Computed values

r²SCAN+rVV10 gives one HF molecule on free-standing graphene with a divacancy (dissociated and chemisorbed) (remark: bonds of the sheet break open; one such state, which may not be the lowest) a distance of its centre of mass from the sheet's mid-plane of 1.24 Å, a lateral distance of its centre of mass from the defect's centre of 1.00 Å, a Bader charge of the molecule's atoms together of -0.59 e, a shortest distance from the molecule's H to the sheet's C of 1.08 Å, a shortest distance from the molecule's F to the sheet's C of 1.36 Å and a F-H distance between the molecule's formerly bonded atoms of 2.186 Å. r²SCAN+rVV10 predicts that one molecule of NH3 on a suspended monolayer h-BN membrane lacking one nitrogen atom and the three atoms bonded to it (all 6 pore-rim atoms replaced by oxygen) (in its physisorption well) has a distance of its centre of mass from the sheet's mid-plane of 2.13 Å, a lateral distance of its centre of mass from the defect's centre of 0.60 Å, an angle between the line from the molecule's N to the mean of its H and the normal that points away from the sheet of 117 degrees, a Bader charge of the molecule of 0.00 e, a shortest distance from the molecule's H to the sheet's O of 2.37 Å and a shortest distance from the molecule's N to the sheet's B of 3.20 Å.